First-principles data

Q: What does HSEsol give for Sc2ZnIn (#225)?
A: The computed bandgap is 0.00 eV.